Calculated properties

[hybrid DFT (HSE06)] CaGe (space group Cmcm), +3% biaxial strain in the (001) plane: lowest ω_opt(Γ) (< 0 if imaginary) = 69.13 cm^-1
[vdW-DF3-opt2] LiZrPtIn (space group F-43m): lowest ω_opt(Γ) (< 0 if imaginary) = 144.8 cm^-1